DFT results

formula	system	functional	remark	result
HF2⁻ attack on the Si-Si bond of SiH2(NH2)-SiH3 in water (cluster model of silicon-rich silicon nitride)	plus 3 explicit H2O, etchant conc. 1 M, proceeding associatively	ωB97M-V/SMD//B3LYP-D4	this method missed its lab check	Gibbs free energy of intermediate 3 (bond cleaved, new group on the central atom) relative to the separated reactants at 25 °C -8.7 kJ/mol; G_rel of the 4th TS (H transfer, 25 °C, zero at separated reactants) 11.4 kJ/mol; Gibbs free energy of the product complex relative to the separated reactants at 25 °C -130.9 kJ/mol
polar orthorhombic (Pca21) HfO2 with Nd on 6.25% of the cation sites and compensating vacancies on 1.56% of the O sites	(111) film at 0% biaxial strain, one quasi-random Hf30Nd2O63 cell, uniform polarization reversal with the polar and spacer layers swapping roles	r²SCAN	the same calculation in r2SCAN+rVV10 missed its lab check; real films switch at far lower fields	intrinsic coercive field for forward switching, from the steepest slope of the energy path 13.4 MV/cm; Ec,int from the path's maximum slope, backward direction 8.6 MV/cm
3C-SiC (F-43m) containing 1.5×10²¹ cm⁻³ of substitutional O_Si (3.12% of the Si sublattice)	periodic neutral dopants on C2v sites, pristine r2SCAN cell, no SOC	TASK on r2SCAN geometries	not checked against measurements	VBM energy of the doped crystal relative to the pristine VBM, after alignment at the host cores 0.016 eV; spectral weight PKm(k) of the valence band edge state 87 %; oxygen character of the valence band edge 4.9 %; difference in valence band edge energy between spin channels (minority minus majority) 0.063 eV; energy shift of the bottom of the conduction band on doping, with the cores of the host atoms lined up 0.209 eV; unfolded spectral weight of the conduction band minimum 89 %
Pca2₁ Hf0.5Zr0.5O2 with 6.25% Ca on cation sites, compensated by vacancies on 3.12% of O sites	in-plane cell vectors of the polar phase's (001) plane scaled by +2% biaxial strain, own orientation of lowest energy, one special quasi-random Hf15Zr15Ca2O62 cell	HSE06 on r2SCAN+rVV10 geometries	not checked against measurements	calculated E_gap (counting any defect levels) 5.10 eV
zircon (ZrSiO4)	complex formed by an O monovacancy and an O monovacancy (VO–VO), charge -3, spin 1/2, about C1 symmetry, nucleus: Zr with 6 O at 2.20 to 2.68 Å and 1 Zr at 3.09 Å, with the most spin	HSE	hardly checked against measurements for such a metal; the orbital term is left out, and may be large; the isotropic part lacks core polarization	⁹¹Zr anisotropic hyperfine coupling constant b (A∥ = a + 2b) 15.0 MHz
bimolecular metathesis of gaseous SiH(CH3)2(N(CH3)2) and BH3 to gaseous SiH2(CH3)(N(CH3)2) and BH2CH3	-	ωB97X-D3(BJ)	-	ΔS‡(298 K, 1 bar) relative to separated reactants on the singlet surface -164.7 J/(mol K); vibrational zero-point component of Δ‡H on the singlet PES referenced to the separated reactants 16.9 kJ/mol
amorphous In-Zn mixed oxide with a molar In-to-Zn ratio of 1:3	O atom (neighbours Zn at 1.91 Å (which has 3 O), In at 2.11 Å (6 O), Zn at 2.13 Å (4 O), Zn at 2.18 Å (4 O); 2.73 Å from the defect) at an O vacancy (charge +2; the missing O was bonded to 4 Zn; nearest metals Zn at 1.5 Å, Zn at 1.9 Å, Zn at 2.8 Å, Zn at 2.9 Å and Zn at 3.0 Å), spectrum broadened by 1 eV, photon energies calibrated using the experimental ZnO peak	r2SCAN with a full core hole	not checked against measurements; a learned potential made the glass; includes a lasting rearrangement of the glass	O K-edge absorption cross section at the 1st of 2 peaks 1.11 Mb; X-ray absorption cross-section σ at the 2nd of 2 O K-edge peaks 0.39 Mb
magnesium oxide (MgO)	substitutional Zr impurity at the Mg site (ZrMg), spin-polarized, total moment 1 μB at charge state +1 and 2 μB at charge state 0	HISS	the carrier changes its orbital on the way; such barriers missed their lab check, and real ones can be far lower	activation barrier for capture of an electron at charge +1, Marcus model 0.00 eV
OH/H-terminated AlN(10-10) (one OH on each surface Al, one H on each surface N)	band of the symmetric N-C stretch of CH3 bonded to N (mixed with the rock of CH3 bonded to N; 3 modes per cell) at the reacting site after the step O-H* + Hf(NMe2)4 → O-Hf(NMe2)3* + HNMe2, cell area 0.9 nm²	r2SCAN+rVV10	the product may have lower forms	mean bond distance of the stretching bonds 1.448 Å
amorphous indium gallium zinc oxide with an atomic ratio of In:Ga:Zn = 3:1:2	Zn atom (bonded to 4 O; 3.98 Å from the defect) at interstitial H (charge -1; as a hydroxyl; nearest metals Zn at 2.6 Å, In at 2.8 Å, Ga at 2.8 Å, In at 2.8 Å and Zn at 2.9 Å)	r²SCAN	such values missed their lab check; a learned potential made the glass; it may ionize in a larger cell; metals trap two of the electrons, and in HSE06 such forms are almost never as stable as charge +1	zinc-67 quadrupolar coupling C_Q 19.6 MHz; η (EFG) 0.82
reaction Al(dmap)Cl* → Al(dmap)* + Cl* on Al/Cu-terminated θ-CuAl2(101)	dmap: 1-dimethylamino-2-propoxide	rev-vdW-DF2	-	Al-Cl bond length in the transition state (breaking bond) 3.06 Å; absolute value of the transition-state imaginary frequency, frozen slab 82 1/cm; net Bader charge of the adsorbate at the transition state -0.28 e; E_ZPE(TS) − E_ZPE(IS) -0.02 eV
2H-MoSe2 (P63/mmc) with V on 4.17% of the Mo sites (6.7×10²⁰ cm⁻³)	bulk layered crystal, periodic array of neutral dopants, at the undoped r2SCAN+rVV10 lattice, no spin-orbit coupling	HSE06 on r2SCAN+rVV10 geometries	not checked against measurements; the sampled k-points may miss some valleys	energy difference between the valence band edge and the Fermi level (Ev − EF) 0.274 eV; depth of EF below the CB edge 1.590 eV
interstitial O in amorphous In-Ga oxide (In:Ga = 1:5)	at a site where it rests at charge 0 as a peroxide ion, with O bonded to Ga at 1.97 Å, Ga at 2.01 Å, and O bonded to Ga at 1.92 Å, Ga at 2.02 Å, Fermi level at the conduction band minimum, against ½O2	HSE06 (relaxed in HSE06)	a learned potential made the glass; not checked against measurements, and a related check on crystals missed; one site in one model; a lower form of another sort isn't counted	E_f (q = -1) 0.36 eV
Ge(100)-p(2×2) (clean, buckled dimers)	C atom (bonded to 3 H and N; one of 8 alike) of intact adsorbed Ti(NMe2)4, surface coverage 0.78 nm⁻²	HSE06 ΔSCF on r2SCAN+rVV10 geometries	its lab check passed, but had no case like this	C 1s BE (vs. E_vac of the adsorbate-free surface, one-point calibration to experiment) 290.75 eV
pristine (100) facet of Cu	ordered monolayer of the alkyne C12H5F17 (R-C≡CH → RCC* + ½ H2, R = 1H,1H,2H,2H-perfluorodecyl), surface density 2.25 molecules per nm², 1 in each cell	rev-vdW-DF2	-	no. of gauche bonds in tails 0 per cell; mean molecule–substrate bond count 6 per molecule; average C–Cu bond length (molecule–surface) 2.14 Å
reaction Ir(MeCp)(chd)* → Ir(cyclo[CH2CHCHCHCHCH])(MeCp)* + H* on Ir(211) precovered with 7.7 NH per nm²	1.82 nm² cell, chd: 1,3-cyclohexadiene	optB88-vdW//rev-vdW-DF2	the same calculation in rev-vdW-DF2 missed its lab check on clean surfaces' barriers; an adsorbate's ring lies on the surface, and has nearly left its metal; the barrier may be far too high, as the path may not begin at the reactant's lowest pose; the barrier may be too low, as DFT didn't follow the whole path; DFT didn't follow the whole path	activation barrier relative to the adsorbed reactant 1.55 eV